- tetragonal (P42/nmc) Hf0.5Zr0.5O2 co-doped with Y on 6.25% and Ge on 3.12% of the cation sites, with compensating vacancies on 1.56% of the O sites, zero stress, one Zr15Hf14Y2GeO63 special quasirandom structure (SQS): r2SCAN+rVV10 (remark: this method missed its lab check) ε_r^S (static, mean) 34.7, ε_min^S (static, smallest principal value) 20.5, median principal value of the static relative permittivity tensor, constant strain 40.2, largest eigenvalue of the static dielectric tensor at fixed strain 43.5
- the gas-phase dissociative ionization e⁻ + ZnEt(SMe) → ZnEt⁺ + SMe + 2 e⁻: ωB97M-V//ωB97X-D3(BJ) (remark: not checked against measurements) 0 K thermochemical limit for the reaction 10.30 eV
- In-Ga-Zn oxide (amorphous, 1:1:4 metal atomic ratio), Zn atom (neighbours O at 1.99, 2.01, 2.11, 2.12 and 2.30 Å; nearest metal Zn at 3.00 Å; 3.66 Å from the defect) at interstitial H (charge 0; as H on metal; nearest metals Zn at 1.7 Å, Zn at 1.8 Å, Ga at 3.1 Å, Ga at 3.2 Å and Zn at 3.7 Å): LAK on r2SCAN geometries (remark: a learned potential made the glass; the structure isn't a minimum in HSE06; this form is never the stable one in HSE06) s-orbital spin population in the atom's PAW sphere -0.002 electrons, p-electron spin moment of the atom within its PAW sphere -0.001 electrons, local d spin magnetization in the PAW sphere 0.006 electrons
- CH2NH2* dissociation into CH2* + NH2* on the silicon-terminated (210) surface of HfSi (b < c < a setting): rev-vdW-DF2 C–N distance in the transition state, breaking bond 2.22 Å, abs(ν_imag) at the TS, rigid slab 338 cm⁻¹, net adsorbate charge at the transition state from Bader analysis -0.86 e, E_ZPE(TS) − E_ZPE(IS) -0.14 eV
- the reaction Al(CH3)3Cl* → Al(CH3)3* + Cl* on Co(0001): harmonic transition-state theory on RPBE//rev-vdW-DF2 (remark: a bond is so stretched that an adsorbate may be little more than its pieces; only an estimate, as no saddle converged; a reactant or product has no intact minimum) log10 k_fwd (s⁻¹) at 200 °C 9.9, log10 k_fwd (s⁻¹) at 300 °C 10.3, log10 k_fwd (s⁻¹) at 400 °C 10.5
- gas-phase ion-pair formation e⁻ + AlMe(SiH3) → Al(SiH3)⁺ + CH3⁻ + e⁻: r2SCAN-D4//ωB97X-D3(BJ) (remark: not checked against measurements) 0 K thermochemical limit for the reaction 9.58 eV
- InF3 (bulk) (R-3c), etch reaction InF3(s) + 2 CH4(g) → InF(CH3)2(g) + 2 HF(g): ωB97M-V//r2SCAN+rVV10 (remark: only r2SCAN+rVV10 has a lab check's verdict) net reaction energy per atom removed 4.70 eV
- H-free a-SiO_xC_y with 9 at.% C (cell composition Si42C10O64), reaction Si-C + H2O → Si-OH + H-C of one molecule with one Si-C bond, at one 1.87 Å bond picked as typical, with the attacked Si bonded to 2 O and 2 C, and the leaving C to 4 Si at angles of 101°, 105° and 127° to the bond, before the molecule comes: r2SCAN+rVV10 (remark: the glass is a bond-switching model) Bader atomic charge Q of the attacked silicon centre 3.01 e, Bader effective charge of the departing C atom -2.78 e